crystal; space group; theory; result; measured
K3Cu3P2; R-3m; DFT (r2SCAN); net magnetization 0.0 μ_B/atom; -
copper(II) metavanadate; P-1, no. 2; hybrid DFT (HSE06); calculated direct gap Eg^dir 3.73 eV; -
PrCo2In; Pmma; DFT (PBEsol); "ρ 8.44 g/cc; energy relative to the most stable decomposition products 71 meV per atom; DOS at EF 1.45 per eV per atom"; -
Cs4Ni3F10; Cmce, no. 64; r²SCAN+U; net magnetization 0.0 μ_B/atom; -
C15 TaV2; -; DFT (r2SCAN); heat of formation -0.1 eV per atom; -
Mn2Pd7Sn3(1 1 6) surface; I4/mmm, no. 139; DFT (r2SCAN); work function φ 4.5 eV; -
triiron silicide; Fm-3m, no. 225; OFR2; heat of formation -0.3 eV per atom; formation enthalpy = -94.1 kJ/mol (298 K)
BeAl2SiN4; Pc, no. 7; r²SCAN+rVV10; net magnetization 0.0 μ_B/atom; -